Calculated properties

hcp Al in P63/mmc, +1% biaxial strain in the (0001) plane / rVV10 (remark: without LO-TO splitting) / highest Γ-point phonon frequency 314 cm-1
ordered Sn0.5Si0.5C in P-6m2 / r2SCAN+rVV10 / cell volume per atom 17.0 Å3/atom
bismuth, nanosheet / vdW-DF-cx (remark: doubtful: the k-points may have missed a band edge, or a crossing of bands) / ionization energy 3.89 eV
CoSi in F-43m / DFT-PBEsol / N(E) within ~0.2 eV of EF 0.490 states/eV per atom / average Fermi velocity 5.854 10⁵ m/s / E − E(P213) 1119 meV per atom
SiGe in Cm, +3% biaxial strain in the (001) plane, other dimensions held / Tersoff (force field) / E_strain 23.92 meV per atom / half-trace of the in-plane stress tensor (compression negative) 5.615 GPa
ordered InAs0.2Sb0.8 in Imm2, constrained to the Ga5AsSb4 lattice / DFT-PBE / avg. NN distance rNN 2.616 Å / mean In-site bond distance (CN = 4) 2.657 Å
CsLiS in P63/mmc / DFT-PBEsol / formation energy from the elements -1.16 eV per atom
Pb3Pd8Si in P-6m2 / DFT-PBEsol / formation energy from the elements -0.28 eV per atom
NiAs-type magnesium selenide in P63/mmc / DFT-PBE / energy difference ΔE with respect to the zincblende phase -4.75 meV per atom
orthorhombic ruthenium diboride, under uniaxial strain of +1% in the [001] direction / MACE-MPA-0 (machine-learned potential) (remark: without LO-TO splitting) / highest Γ-point phonon frequency 699 cm-1
As2S2SnTe2 in I-4m2 / DFT-PBE (remark: doubtful) / N(E) within ~0.2 eV of EF 0.604 states/eV per atom
ordered Ta0.25Nb0.75As0.25P0.75 in Pmm2, under uniaxial strain of -1.5% in the [100] direction / DFT-PBEsol (remark: doubtful) / N(E) within ~0.2 eV of EF 0.130 states/eV per atom
hafnium monosilicide in P63/mmc / PET-OMat-S (machine-learned potential) / E − E(Pnma) 661.8 meV per atom
ordered Ga0.5Al0.5Sb in Pmn21 / r2SCAN+D4 (remark: without LO-TO splitting) / highest Γ-point phonon frequency 331 cm-1
fluorite-type purple gold, under uniaxial strain of +0.75% in the [001] direction / DFT-PBE / lowest ω_opt(Γ) (< 0 if imaginary) 218.0 cm-1
CaC2-type barium peroxide, under uniaxial strain of +1% in the [100] direction / DFT-PBEsol / reciprocal of the direction-averaged inverse hole effective mass 2.647 m0 / E_strain 0.416 meV per atom / uniaxial stress σ (positive in tension) 0.988 GPa